Simulation summary

Calculations on Mo on In's site next to interstitial O in bixbyite In2O3 (space group Ia-3) (charge 0, spin 1/2, on the In site with 6 O at a mean 2.19 Å, about C1 symmetry, nucleus: In with 6 O at 2.12 to 2.22 Å, 3.32 Å from the atom with the most spin) with HSE06 (remark: the sign means little, as η is near 1) yield a ¹¹⁵In nuclear quadrupole coupling constant of -127 MHz and an EFG asymmetry parameter η of 0.95. With HSE06, we obtain for the La–Ta complex (La_Hf–Ta_Hf) in monoclinic hafnium(IV) oxide (charge -1, spin 1/2, about C1 symmetry, nucleus: O with 3 Hf at 2.07 to 2.34 Å, 1 Ta at 2.25 Å and 1 O at 2.38 Å, 2.25 Å from the atom with the most spin) a principal component of A(¹⁷O) with the smallest absolute value of 2.64 MHz, an intermediate-magnitude principal value of the ¹⁷O hyperfine tensor of 4.78 MHz, a principal component of A(¹⁷O) with the largest absolute value of -6.87 MHz and a core contribution to the ¹⁷O Fermi contact term of 1.22 MHz. Calculations on B substituted at the Ru position in non-crystalline Ru70Ta30 (mean over sites) with RPBE on r2SCAN geometries (remark: not checked against measurements; a learned potential made the glass; sites were chosen for an easy hop of the host's atom) yield an activation barrier for a jump into an adjacent vacant Ru site of 0.59 eV. With RPBE//rev-vdW-DF2, we obtain for RuCp2 adsorbed on Al-terminated RuAl(100) precovered with 2.5 (Cp) per nm² (1.61 nm² cell) (remark: the same calculation in rev-vdW-DF2 missed its lab check on clean surfaces) a ΔE_ads (negative for stable adsorption) of 0.54 eV and a change in E_ads with respect to the pristine surface (positive = less strongly bound) of 0.37 eV.